DFT results

r2SCAN+rVV10 run on amorphous In–Zn–Al–O (23.7 at.% In, 11.9 at.% Zn, 6.8 at.% Al and 57.6 at.% O) (remark: a learned potential made the glass) finished: mean Born charge (Al) = 2.77 e, mean Born charge (In) = 3.21 e, mean Born charge (O) = -2.09 e, mean Born charge (Zn) = 2.12 e